Computed values

We ran PBEsol + defect scattering theory on a V_{Si} center in CoSi2 [Fm-3m] (remark: not checked against measurements) and found that its residual resistivity in the dilute limit is 19.3 μΩ cm per at.%.

When the process CClBr3(g) + e⁻ → CClBr2(g) + Br⁺(g) + 2e⁻ is calculated with B2GP-PLYP-D3(BJ)//ωB97X-D3(BJ) (remark: this method's mean absolute error is over its lab check's limit), the thermochemical threshold energy at 0 K is 13.90 eV.

When CH2CNCH* → CH2CNC* + H* on the Al-terminated RuAl(100) surface is calculated with optB88-vdW//rev-vdW-DF2 (remark: the same calculation in rev-vdW-DF2 missed its lab check; the program warned about an electronic state; the barrier may be far too high, as the path may not begin at the reactant's lowest pose), the activation barrier from the adsorbed reactant is 1.40 eV.

When zinc blende GaN with In on 41.7% of the cation sites (stress-free, one quasi-random Ga28In20N48 cell) is calculated with DFT (LDA) (remark: not checked against measurements), the lattice constant a is 4.655 Å.

We ran transition-state theory on r²SCAN+rVV10 on the reaction MoO2Cl2 → MoO2Cl* + Cl* at a full inhibitor layer of butylphosphonic acid (bound by BuPO3H2 → PC4H10O3* + ½ H2; 5.7 per nm²) on bare Ru(0001) (1.57 nm² cell, gas at 10 Pa) (remark: not checked against measurements; an inhibitor lifts off the surface, over an unknown barrier; includes a rearrangement of the surface; the adsorbed precursor is ionized, so this holds only at about one per cell; the inhibitors move aside, over an unknown barrier; the reference layer relaxed to a lower form; the top may be a constrained point on the way into the layer; with estimated vibrations) and found that its Arrhenius activation energy of the reaction from the adsorbed state (400 °C) is 0.59 eV, its log10 of the prefactor of the reaction from the adsorbed state in s⁻¹ (400 °C) is 12.3, its log10 of the rate constant of the reaction from the adsorbed state in s⁻¹ (400 °C) is 7.9 and its log10 of the forward rate per site in s⁻¹, ignoring the reverse reaction (400 °C) is 1.5.

When the RP-type layered perovskite Sr4Ti3O10 (stress-free, space group Cmce, the ideal Ruddlesden-Popper cell's axes a ≤ b, single domain at 0 K and fixed strain) is calculated with DFT-PBEsol (remark: the same calculation in r2SCAN+rVV10 missed its lab check; the soft mode is very sensitive to the pseudopotentials), the permittivity between fields of ±1 MV/cm (along b) is 172, the polarization induced by 1 MV/cm (along b) is 15.17 μC/cm² and the energy density stored at 1 MV/cm (along b) is 5.17 J/cm³.

We ran HISS on interstitial H near the interface of pseudomorphic Al0.25Ga0.75N on GaN(0001) (5.0 Å into the Al0.25Ga0.75N from interface 1, the Ga face, (0001), of GaN against Al0.25Ga0.75N, bonded to 1 Ga + 1 N at charge +1, bonded to 1 Al + 2 Ga at charge -1) (remark: one site in one model; the same calculation in HSE06 missed its lab check) and found that its effective correlation energy U (charge 0) is -1.91 eV.

We ran DFT-r2SCAN on Cu on Si's site in zinc-blende SiGe [F-43m] (an ordered alloy, in its lowest form at each charge) (remark: not checked against measurements) and found that its relaxation volume (charge -2, Fermi level at the valence band top) is -1.1 Å³, its relaxation volume (charge -2, Fermi level at the conduction band bottom) is 4.5 Å³, its slope of the formation energy with tensile biaxial strain in the (001) plane (charge -2, Fermi level at the valence band top, minimum over orientations) is -61 meV/%, its slope of the formation energy with tensile biaxial strain in the (001) plane (charge -2, Fermi level at the valence band top, maximum over orientations) is 42 meV/%, its slope of the formation energy with tensile strain under uniaxial stress along [110] (charge -2, Fermi level at the valence band top, minimum over orientations) is -30 meV/% and its slope of the formation energy with tensile strain under uniaxial stress along [110] (charge -2, Fermi level at the valence band top, maximum over orientations) is 20 meV/%.

When Ca on Si's site in 4H-SiC [P63mc] (on the 2a site with 4 C neighbours at a mean 1.88 Å) is calculated with DFT-HSE06 (remark: a further charge may be stable), the lowest stable charge is -2 e.

When Hg on Hf's site in monoclinic HfO2 [P21/c] (net spin 0 μB at charge 0 and 1 μB at charge -1) is calculated with DD-r²SCAN (remark: a lower electronic state was found; such values missed their lab check), the vertical emission energy if radiative (electron capture at charge 0) is 0.54 eV and the vertical photoionization energy (electron release from charge -1) is 6.55 eV.

When an O atom (bonded to 1 Ga and 3 Zn; 2.62 Å from the defect) at an O vacancy (charge +2; the missing O was bonded to 2 Ga and 2 Zn; nearest metals Ga at 2.2 Å, Ga at 2.4 Å, Zn at 2.5 Å, Zn at 2.7 Å and Ga at 3.0 Å) in a-GaZnO (Ga:Zn = 5:1) is calculated with DFT-r2SCAN (remark: such values missed their lab check; a learned potential made the glass; includes a lasting rearrangement of the glass), the quadrupole coupling C_Q of ¹⁷O is 2.40 MHz and the field-gradient asymmetry η is 0.58.

When C2H5 adsorbed on Ru/Si-terminated CsCl-type RuSi(110) is calculated with rev-vdW-DF2, the net Bader charge on the adsorbate is -0.60 e, the work function change on adsorption (one adsorbate per 0.97 nm²) is -0.26 eV and the highest harmonic wavenumber of the adsorbate is 2984 cm-1.

We ran ωB97M-V//ωB97X-D3(BJ) on the gas-phase dissociation MgH(NEtMe)⁺ → MgH + NEtMe⁺ (rearranged) (remark: not checked against measurements) and found that its dissociation energy at 0 K is 1.04 eV.

We ran LAK ΔSCF on r²SCAN geometries on a Ga atom (neighbours O at 1.83, 1.86 and 1.86 Å; H at 1.63 Å; nearest metal Zn at 2.90 Å; 1.63 Å from the defect) at an O vacancy holding one H (charge +1; as H on metal; the missing O was bonded to 2 In, 1 Ga and 1 Zn; nearest metals Ga at 1.8 Å, In at 2.2 Å, In at 2.3 Å, Zn at 2.4 Å and In at 3.6 Å) in amorphous InGaZnO4 (cooled at 270 K/ps) (remark: not checked against measurements; a learned potential made the glass; without the cell's charged background, about 0.2 eV higher per unit of positive charge) and found that its core-level Ga 2p binding-energy shift (relative to its element's mean in the defect-free film) is 0.15 eV.

We ran HSE06 on r²SCAN geometries on an O atom (bonded to 2 In and 1 Zn; 3.24 Å from the defect) at an O vacancy (charge 0; the missing O was bonded to 1 Ga and 3 Zn; nearest metals Zn at 1.5 Å, Ga at 1.5 Å, Zn at 2.0 Å, Zn at 2.3 Å and Zn at 3.4 Å) in amorphous multicomponent oxide with In, Ga and Zn cations in a mole ratio of 1:3:6 (remark: such values missed their lab check; a learned potential made the glass) and found that its quadrupole coupling C_Q of ¹⁷O is 6.27 MHz.

When an extra Ru atom in amorphous Ru46W28N26 (relaxed from the largest voids, mean over sites) is calculated with RPBE on r²SCAN geometries (remark: the same calculation in r2SCAN missed its lab check; a learned potential made the glass; some hops end in hardly any well; the glass settled further at some sites; single hops understate the barrier to diffusion), the barrier of the easiest single hop is 1.04 eV and the solution energy at the easiest hop's saddle (against bulk Ru) is 1.99 eV.